Calculated properties

2×1-reconstructed Si0.5Ge0.5(100) with one H on each dimer atom, modified by H-to-Cl replacement at 3.3 per nm², recoil ejection of Cl from the surface, single trajectory, topmost Cl bonded to 1 surface Si atom and given 5.075 eV of kinetic energy along the outward normal, 1.22 nm² supercell, T = 0 K | r²SCAN molecular dynamics | surface-normal KE of Cl (t = 10.13 fs): 4.16 eV | surface-normal KE of Cl (t = 22.36 fs): 2.84 eV | surface-normal KE of Cl (t = 35.56 fs): 1.86 eV | surface-normal KE of Cl (t = 53.16 fs): 1.07 eV | surface-normal KE of Cl (t = 77.36 fs): 0.68 eV